## CaZrO3(010)/Pt(100)
r2SCAN+rVV10 results
remark: this method missed its lab check
normal component of the film's electronic dielectric tensor: 4.23

## AlGaN2(010)/ZrN(100)
r2SCAN+rVV10 results
remark: this method missed its lab check
normal component of the film's electronic dielectric tensor: 4.76

## TiO2(101) [P4_2/mnm]/Ir(111)
r2SCAN+rVV10 results
remark: this method missed its lab check
normal component of the film's electronic dielectric tensor: 7.42

## SrTiO3(110) (distorted by relaxation)/IrO2(100)
r2SCAN+rVV10 results
remark: this method missed its lab check
normal component of the film's electronic dielectric tensor: 5.51

## trigonal La2O3(0001)/Ir(110)
r2SCAN+rVV10 results
remark: this method missed its lab check
normal component of the film's electronic dielectric tensor: 4.42

## BeO(10-10)/TiAl(001)
r2SCAN+rVV10 results
remark: this method missed its lab check
normal component of the film's electronic dielectric tensor: 2.95

## t-HfO2(001)/WC(10-10)
r2SCAN+rVV10 results
remark: this method missed its lab check
normal component of the film's electronic dielectric tensor: 4.45

## Mg(OH)2(0001)/Ir(111)
r2SCAN+rVV10 results
remark: carriers leaked into the film; this method missed its lab check
normal component of the film's electronic dielectric tensor: 2.58

## t-ZrO2(001)/Cu(100)
r2SCAN+rVV10 results
remark: this method missed its lab check
normal component of the film's electronic dielectric tensor: 4.69

## trigonal SiO2(10-10)/WC(11-20)
r2SCAN+rVV10 results
remark: this method missed its lab check
normal component of the film's electronic dielectric tensor: 2.43

## cubic ZrO2(111) (distorted by relaxation)/Ir(111)
r2SCAN+rVV10 results
remark: this method missed its lab check
normal component of the film's electronic dielectric tensor: 5.18

## P42/nmc ZrO2(001), distorted by relaxation, on Fm-3m TaN(100)
r2SCAN+rVV10 results
remark: this method missed its lab check
normal component of the film's electronic dielectric tensor: 4.87

## SiO2(100) [P4_12_12]/Al(110)
r2SCAN+rVV10 results
remark: this method missed its lab check
normal component of the film's electronic dielectric tensor: 2.27

## Zr3GeO8(001)/α-W(100)
r2SCAN+rVV10 results
remark: this method missed its lab check
normal component of the film's electronic dielectric tensor: 4.56

## rhombohedral Ga2O3(0001)/Ag(111)
r2SCAN+rVV10 results
remark: this method missed its lab check
normal component of the film's electronic dielectric tensor: 3.95

## t-HfO2(100) (distorted by relaxation)/TiN(100)
r2SCAN+rVV10 results
remark: this method missed its lab check
normal component of the film's electronic dielectric tensor: 4.88